With r2SCAN+rVV10, we obtain for one Zr atom on free-standing graphene with a divacancy whose 4 rim atoms are replaced by N (at the transition state for passing through) a vertical distance from the sheet midplane of 0.22 Å, a QTAIM charge of Zr of 2.00 e, a shortest Zr-N distance of 2.01 Å, a shortest Zr-C distance of 2.46 Å and a distortion energy of the sheet of 1.60 eV. With RPBE, we obtain for the (22-41)[1-100] symmetric tilt grain boundary in hcp Ru (remark: not checked against measurements) a work of separation of 4.51 J/m2. Calculations on two adjacent Se vacancies across the layer in suspended single-layer 1T-ZrSe$_2$ with HSE06 (remark: the same atoms are lower as another defect; the spin is unsure; a carrier spreads over the cell; such sites, shapes and spins missed their lab check) yield a μ$_{spin}$, net, at charge +2 of 2 μ_B, a μ$_{spin}$, net, at charge +1 of 3 μ_B and a μ$_{spin}$, net, at charge 0 of 4 μ_B. Calculations on a neutral Sr atom interacting with a neutral Y atom in vacuum (lowest state found, impact parameter b = 0, vs. E$_{cm}$) with scalar-relativistic PBE0 (remark: not checked against measurements) yield an apsis of the collision at 1 eV of 2.531 Å, an apsis of the collision at 3 eV of 2.181 Å, an apsis of the collision at 10 eV of 1.820 Å, an apsis of the collision at 30 eV of 1.515 Å, an apsis of the collision at 100 eV of 1.188 Å and an apsis of the collision at 300 eV of 0.907 Å.